Simulation summary

formula	space group	case	functional	remark	result
Ni1 Si1	Pnma	Y substituting for Si, rich limits from the elemental reference phases or the onset of spontaneous vacancy formation, neglecting secondary compound phases	PBEsol on r2SCAN geometries	not checked against measurements	solution energy (Ni-rich, Y from bulk Y) 0.20 eV; solution energy (Si-rich, Y from bulk Y) 1.38 eV
single Ti atom on freestanding monolayer 1H-MoSe2 with one Mo and its six coordinating Se atoms removed	-	landing site, 74 atoms in the sheet supercell	HSE06+rVV10 on r2SCAN+rVV10 geometries	-	highest filled level relative to the vacuum (on the atom's side) -5.63 eV; lowest empty level relative to the vacuum (on the atom's side) -5.25 eV
Al1 Ru1	Pm-3m	constant hydrostatic P = −2 GPa, tension ∥ [111], other σij relaxed, σ and ε referenced to the state under P alone	PBEsol	past the first instability in r2SCAN	true tensile stress (at 30% tensile strain) 22.7 GPa
gaseous TiCpBr	-	name: bromo(cyclopentadienyl)titanium	PBE0-D3(BJ)//ωB97X-D3(BJ)	not checked against measurements	vertical ionization energy 6.86 eV; adiabatic ionization energy 6.78 eV; vertical electron affinity 0.62 eV
Ca-deficient perovskite CaTiO3 with 1 Ca-site vacancy and 1 Ca-site Ti per 8 f.u.	-	lowest arrangement found, stress-free, space group Pmm2, pseudocubic axes a ≤ b ≤ c	PBEsol on r2SCAN+rVV10 geometries	not checked against measurements	mean Born effective charge of Ca along a 2.36 e; mean Born effective charge of Ca along b 2.52 e; mean Born effective charge of Ca along c 2.66 e; mean Born effective charge of Ti along a 6.57 e; mean Born effective charge of Ti along b 6.36 e; mean Born effective charge of Ti along c 5.23 e
clean (110) surface of molybdenum	-	reaction Mo(cht)(CO)3 → Mo(cht)(CO)2* + CO* (Mo(cht)(CO)3 = tricarbonyl(cycloheptatriene)molybdenum) at a full inhibitor layer of acetylacetone (enol) (bound by Hacac → C5H7O2* + ½ H2; 3.3 per nm²), less one molecule per cell,, lateral cell area 1.54 nm², under 10 Pa of gas	transition-state theory on rev-vdW-DF2//r2SCAN+rVV10	not checked against measurements; a higher saddle may lie on the way; a spectator ligand has slipped on or left its metal; no saddle was found; the product can fall back, so it assumes a further step that takes 1 s; the products lie above the transition state; with estimated vibrations	log10 of the net rate per site in s⁻¹, ignoring competing reactions (150 °C) -7.1; log10 of the net rate per site in s⁻¹, ignoring competing reactions (250 °C) -9.0; log10 of the net rate per site in s⁻¹, ignoring competing reactions (350 °C) -10.2
amorphous MoO3 with 4.1 OH per nm² (a model of molybdenum's native oxide)	-	reaction aniline → NHPh* + H* (by N-H scission), 1.46 nm² cell, gas at 10 Pa	transition-state theory on optB88-vdW//r2SCAN+rVV10	r2SCAN+rVV10 missed its lab check on sticking probabilities; a spin crossing wasn't calculated; an electron probably moves on adsorption; its electronic state is in doubt; one patch of a glass that a learned potential made; the adsorbed molecule is an ion; the path was followed in a higher electronic state; with estimated vibrations	log10 of the rate constant of the reaction from the adsorbed state in s⁻¹ (250 °C) -0.6
freestanding (001)-oriented monoclinic ZrO2 (P21/c) thin film with a thickness of 8 cation layers	-	H2O adsorbed on both faces, 2 per 27 Å² on each	one-shot HSE06 on r2SCAN+rVV10 orbitals and geometries	the same calculation in r2SCAN+rVV10 missed its lab check	surface energy (mean of both faces, relative to the crystal and free H2O at 0 K) 0.03 J/m²; energy change from the bare film (per H2O taken up, negative if favorable) -1.219 eV